* MoVSe4 (P-6m2): rev-vdW-DF2 cell volume per atom 20.3 Å³ per atom